Computed values

c-Si, substitutional vanadium atom, charge state -1, 2 unpaired electrons by DFT-HSE06 (remark: from a small supercell, whose images affect the defect strongly) => isotropic on-site force constant of V 12.2 eV/Å²
4H-CSi [P6₃mc], vanadium on the C site, 4H, C k site, +3 charge state, off-center V, resembling a vacancy–interstitial pair by DFT-HSE06 (remark: from a small supercell, whose images affect the defect strongly) => on-site force constant of V along the softest direction 25.4 eV/Å², on-site IFC of V (intermediate axis) 31.5 eV/Å², largest eigenvalue of the on-site force-constant matrix of V 31.5 eV/Å²